## α-quartz SiO2(0001) surface with 9.7 geminal silanols/nm², band of the bend of OH bonded to Si (the higher in wavenumber of 2 such; 3 modes per cell) at the reacting site after the step O-H* + HfCl4 → O-HfCl3* + HCl, computational cell 1.4 nm² in area
PBEsol results
remark: not checked against measurements; the product may have lower forms
IR band intensity per simulation cell (electric field along the surface normal): 1.6 km/mol